Simulation summary

At the rev-vdW-DF2 level, the reaction CH3N* → CH3* + N* on Si-terminated tetragonal MoSi2(112) shows a C-N bond length in the transition state (breaking bond) of 2.06 Å, a transition-state imaginary-mode wavenumber with immobile slab atoms, sign dropped of 555 cm-1, a Q_ads^TS (Bader, net) of -1.73 e and a zero-point energy correction to the forward activation energy of -0.13 eV.
According to rev-vdW-DF2, the reaction CH3N(CH)CH2CN(CH)CH3* → CH3N(CH)CCH2* + CH3NCH* on Al/Co-terminated CoAl(110) has a C-N bond length in the transition state (breaking bond) of 1.90 Å, a transition-state imaginary-mode wavenumber with immobile slab atoms, sign dropped of 352 cm-1, a Q_ads^TS (Bader, net) of -1.37 e and a zero-point energy correction to the forward activation energy of -0.05 eV.
At the rev-vdW-DF2 level, CH₂C(C)NH₂* dissociation to CH₂CC* + NH₂* on β-Mo₂N(001) (Mo/N termination) (remark: the program warned about an electronic state) shows a C-N bond length in the transition state (breaking bond) of 2.16 Å, a transition-state imaginary-mode wavenumber with immobile slab atoms, sign dropped of 319 cm-1, a Q_ads^TS (Bader, net) of -1.32 e and a zero-point energy correction to the forward activation energy of -0.14 eV.
According to rev-vdW-DF2, CH₂NH(a) → CH₂(a) + NH(a) at the Si-terminated Mo₅Si₃(110) surface (remark: a much lower path may exist) has a C-N bond length in the transition state (breaking bond) of 1.87 Å, a transition-state imaginary-mode wavenumber with immobile slab atoms, sign dropped of 525 cm-1, a Q_ads^TS (Bader, net) of -1.49 e and a zero-point energy correction to the forward activation energy of -0.09 eV.
At the rev-vdW-DF2 level, NCCN(ads) → CCN(ads) + N(ads) on the Ir(211) surface shows a C-N bond length in the transition state (breaking bond) of 2.01 Å, a transition-state imaginary-mode wavenumber with immobile slab atoms, sign dropped of 367 cm-1, a Q_ads^TS (Bader, net) of -1.03 e and a zero-point energy correction to the forward activation energy of -0.05 eV.
At the rev-vdW-DF2 level, the formation of CH₃CNCH₃* and N* from adsorbed CH₃NC(CH₃)N on (010)-oriented ScSi with Sc/Si surface termination (Miller indices for c < a < b) (remark: the program warned about an electronic state) shows a C-N bond length in the transition state (breaking bond) of 1.95 Å, a transition-state imaginary-mode wavenumber with immobile slab atoms, sign dropped of 349 cm-1, a Q_ads^TS (Bader, net) of -2.48 e and a zero-point energy correction to the forward activation energy of -0.08 eV.
At the rev-vdW-DF2 level, scission of surface-bound CNH₂ into surface-bound NH₂ and a carbon adatom on Ru(10-11) shows a C-N bond length in the transition state (breaking bond) of 2.14 Å, a transition-state imaginary-mode wavenumber with immobile slab atoms, sign dropped of 388 cm-1, a Q_ads^TS (Bader, net) of -0.82 e and a zero-point energy correction to the forward activation energy of -0.10 eV.
According to rev-vdW-DF2, the CNH₂_ad → NH₂_ad + Cad step on the Ru/Si-terminated RuSi(110) slab (CsCl-type lattice) (remark: the surface itself rearranges) has a C-N bond length in the transition state (breaking bond) of 1.88 Å, a transition-state imaginary-mode wavenumber with immobile slab atoms, sign dropped of 319 cm-1, a Q_ads^TS (Bader, net) of -1.37 e and a zero-point energy correction to the forward activation energy of -0.10 eV.
At the rev-vdW-DF2 level, the reaction CH3NH* → CH3* + NH* on Si-terminated CoSi2(111) shows a C-N bond length in the transition state (breaking bond) of 2.24 Å, a transition-state imaginary-mode wavenumber with immobile slab atoms, sign dropped of 459 cm-1, a Q_ads^TS (Bader, net) of -0.94 e and a zero-point energy correction to the forward activation energy of -0.16 eV.
At the rev-vdW-DF2 level, decomposition of adsorbed CNH₂ to adsorbed NH₂ and adsorbed atomic carbon on Co/Si-terminated CoSi(100) shows a C-N bond length in the transition state (breaking bond) of 2.38 Å, a transition-state imaginary-mode wavenumber with immobile slab atoms, sign dropped of 224 cm-1, a Q_ads^TS (Bader, net) of -1.95 e and a zero-point energy correction to the forward activation energy of -0.09 eV.
At the rev-vdW-DF2 level, the reaction CN* → C* + N* on Ni/Si-terminated NiSi(010) (axes b < a < c) shows a C-N bond length in the transition state (breaking bond) of 1.95 Å, a transition-state imaginary-mode wavenumber with immobile slab atoms, sign dropped of 357 cm-1, a Q_ads^TS (Bader, net) of -2.95 e and a zero-point energy correction to the forward activation energy of -0.07 eV.
At the rev-vdW-DF2 level, the elementary step CCN* → C2* + N* at the Al/Rh-terminated (110) surface of RhAl shows a C-N bond length in the transition state (breaking bond) of 1.92 Å, a transition-state imaginary-mode wavenumber with immobile slab atoms, sign dropped of 475 cm-1, a Q_ads^TS (Bader, net) of -2.58 e and a zero-point energy correction to the forward activation energy of -0.08 eV.
At the rev-vdW-DF2 level, CH₃NH₂(a) → CH₃(a) + NH₂(a) at the Si-terminated Mo₃Si(110) surface shows a C-N bond length in the transition state (breaking bond) of 2.23 Å, a transition-state imaginary-mode wavenumber with immobile slab atoms, sign dropped of 508 cm-1, a Q_ads^TS (Bader, net) of -0.49 e and a zero-point energy correction to the forward activation energy of -0.19 eV.
At the rev-vdW-DF2 level, the reaction CH3C(CH2)NCCH2* → CH3C(CH2)N* + CH2C* on Si-terminated NiSi2(111) shows a C-N bond length in the transition state (breaking bond) of 2.29 Å, a transition-state imaginary-mode wavenumber with immobile slab atoms, sign dropped of 203 cm-1, a Q_ads^TS (Bader, net) of -2.50 e and a zero-point energy correction to the forward activation energy of -0.07 eV.
According to rev-vdW-DF2, cleavage of nitrogen from surface-bound CH₃C(CH₂)(CH₃)N, with CH₃C(CH₂)CH₃ and N both staying adsorbed, on tetragonal WSi₂(112) terminated by silicon has a C-N bond length in the transition state (breaking bond) of 2.64 Å, a transition-state imaginary-mode wavenumber with immobile slab atoms, sign dropped of 31 cm-1, a Q_ads^TS (Bader, net) of -2.05 e and a zero-point energy correction to the forward activation energy of -0.08 eV.
At the rev-vdW-DF2 level, the elementary step CH₃NH₂* → CH₃* + NH₂* on Si-terminated IrSi(011) (b < a < c setting) shows a C-N bond length in the transition state (breaking bond) of 2.30 Å, a transition-state imaginary-mode wavenumber with immobile slab atoms, sign dropped of 478 cm-1, a Q_ads^TS (Bader, net) of -0.40 e and a zero-point energy correction to the forward activation energy of -0.17 eV.
According to rev-vdW-DF2, the reaction CNC(CH3)(O)NC* → CH3C(O)NC* + CN* on Rh(111) has a C-N bond length in the transition state (breaking bond) of 1.75 Å, a transition-state imaginary-mode wavenumber with immobile slab atoms, sign dropped of 340 cm-1, a Q_ads^TS (Bader, net) of -0.97 e and a zero-point energy correction to the forward activation energy of -0.03 eV.
According to rev-vdW-DF2, scission of surface-bound CNH into surface-bound NH and a carbon adatom on W(110) has a C-N bond length in the transition state (breaking bond) of 1.96 Å, a transition-state imaginary-mode wavenumber with immobile slab atoms, sign dropped of 429 cm-1, a Q_ads^TS (Bader, net) of -1.62 e and a zero-point energy correction to the forward activation energy of -0.05 eV.
According to rev-vdW-DF2, the dissociation step *CNH → *NH + *C on the Si-terminated (10-12) facet of NbSi₂ has a C-N bond length in the transition state (breaking bond) of 2.05 Å, a transition-state imaginary-mode wavenumber with immobile slab atoms, sign dropped of 332 cm-1, a Q_ads^TS (Bader, net) of -2.47 e and a zero-point energy correction to the forward activation energy of -0.10 eV.
At the rev-vdW-DF2 level, the reaction CHNH2* → NH2* + CH* on Si/Ti-terminated C54-TiSi2(131) (axes a < b < c) shows a C-N bond length in the transition state (breaking bond) of 2.02 Å, a transition-state imaginary-mode wavenumber with immobile slab atoms, sign dropped of 424 cm-1, a Q_ads^TS (Bader, net) of -1.43 e and a zero-point energy correction to the forward activation energy of -0.10 eV.
At the rev-vdW-DF2 level, CH₃NC(CH₃)NCH(a) → CH₃NC(CH₃)N(a) + CH(a) at the Al-terminated RuAl(100) surface shows a C-N bond length in the transition state (breaking bond) of 2.25 Å, a transition-state imaginary-mode wavenumber with immobile slab atoms, sign dropped of 255 cm-1, a Q_ads^TS (Bader, net) of -2.64 e and a zero-point energy correction to the forward activation energy of -0.08 eV.
According to rev-vdW-DF2, the reaction CN* → C* + N* on Mo(110) has a C-N bond length in the transition state (breaking bond) of 1.88 Å, a transition-state imaginary-mode wavenumber with immobile slab atoms, sign dropped of 510 cm-1, a Q_ads^TS (Bader, net) of -1.81 e and a zero-point energy correction to the forward activation energy of -0.07 eV.
At the rev-vdW-DF2 level, the CH₂NH* → CH₂* + NH* step on Si-terminated RhSi(011), MnP prototype, with b < a < c shows a C-N bond length in the transition state (breaking bond) of 2.45 Å, a transition-state imaginary-mode wavenumber with immobile slab atoms, sign dropped of 344 cm-1, a Q_ads^TS (Bader, net) of -1.60 e and a zero-point energy correction to the forward activation energy of -0.14 eV.
According to rev-vdW-DF2, CH₂C(CH₂)NCCH₂* dissociation into CH₂C(CH₂)N* and CH₂C* on the Al-terminated θ-CuAl₂(001) surface has a C-N bond length in the transition state (breaking bond) of 2.14 Å, a transition-state imaginary-mode wavenumber with immobile slab atoms, sign dropped of 226 cm-1, a Q_ads^TS (Bader, net) of -3.62 e and a zero-point energy correction to the forward activation energy of -0.10 eV.
At the rev-vdW-DF2 level, scission of surface-bound CH₃C(N)NC(CH)O into surface-bound CH₃C(N)N and CHCO on Cu(111) shows a C-N bond length in the transition state (breaking bond) of 2.31 Å, a transition-state imaginary-mode wavenumber with immobile slab atoms, sign dropped of 224 cm-1, a Q_ads^TS (Bader, net) of -1.57 e and a zero-point energy correction to the forward activation energy of -0.09 eV.
According to rev-vdW-DF2, CH₂C(CH₂)NCHC dissociation into CH₂C(CH₂)N and CHC on the Ni-terminated (100) surface of δ-Ni₂Si (lattice axes b < a < c) has a C-N bond length in the transition state (breaking bond) of 1.98 Å, a transition-state imaginary-mode wavenumber with immobile slab atoms, sign dropped of 347 cm-1, a Q_ads^TS (Bader, net) of -1.50 e and a zero-point energy correction to the forward activation energy of -0.10 eV.
According to rev-vdW-DF2, CHNH₂(a) → NH₂(a) + CH(a), NiAl(110), Al/Ni termination has a C-N bond length in the transition state (breaking bond) of 2.18 Å, a transition-state imaginary-mode wavenumber with immobile slab atoms, sign dropped of 288 cm-1, a Q_ads^TS (Bader, net) of -1.27 e and a zero-point energy correction to the forward activation energy of -0.13 eV.
According to rev-vdW-DF2, CH₂NCH(a) → CH₂N(a) + CH(a) at the Si-terminated TaSi₂(10-12) surface (remark: the surface itself rearranges; the barrier may be far too high, as the path may not begin at the reactant's lowest pose) has a C-N bond length in the transition state (breaking bond) of 1.85 Å, a transition-state imaginary-mode wavenumber with immobile slab atoms, sign dropped of 575 cm-1, a Q_ads^TS (Bader, net) of -2.37 e and a zero-point energy correction to the forward activation energy of -0.08 eV.